DFT results

Calculations on the interfacial Si hop via Si⁰-Si²⁺-O in Si(110)/SiO2 (model H, entry #9, 2.36 Å Si-Si bond, 122° Si-O-Si angle) with r2SCAN (VASP, relaxed, arrangements: 3, mesh: 4) yield an E_form vs. the atom in crystalline Si of 2.81 eV.